Calculated properties

We ran r²SCAN ΔSCF on r²SCAN+rVV10 geometries on a surface Hf atom (bonded to 5 O and N, and to S of the adsorbate; 1.3 Å below the adsorbate-free surface's top heavy atom) beside intact adsorbed H2S on aminated (001)-oriented monoclinic HfO2 with surface densities of 3.8 nm⁻² for bridging NH2 and 3.8 nm⁻² for bridging OH (coverage = 0.95/nm2) (remark: its lab check passed, but had no case like this; the surface is metastable, as it has a lower form; its calibration, in a metal, may not carry over; less sure for a transition metal in a compound) and found that its binding energy Eb of the hafnium 4f7/2 level with respect to the vacuum level of the surface without adsorbates (calibrated to one measured line) is 20.61 eV.